First-principles data

formula  case  theory  result
gaseous GeF4(NMe3)⁺  doublet, in loosely held pieces, cation of: tetrafluoro(trimethylamine)germanium  ωB97X-D3(BJ)  minimum Ge-F distance 1.688 Å; Ge–N distance 4.623 Å
gaseous GeF4(NMe3)⁻  doublet, anion of: tetrafluoro(trimethylamine)germanium  ωB97X-D3(BJ)  length of the shortest bond between central Ge and ligand F 1.785 Å; maximum Ge–F distance (central atom to ligand) 1.865 Å; Ge–N distance 2.627 Å; narrowest F–Ge–F angle 93 deg; largest fluorine–germanium–fluorine bond angle 166 deg; F-Ge-N bond angle (min.) 79 deg
gaseous GeF4⁺  doublet, cation of: germanium tetrafluoride  ωB97X-D3(BJ)  length of the shortest bond between central Ge and ligand F 1.654 Å; maximum Ge–F distance (central atom to ligand) 1.784 Å; narrowest F–Ge–F angle 69 deg; largest fluorine–germanium–fluorine bond angle 122 deg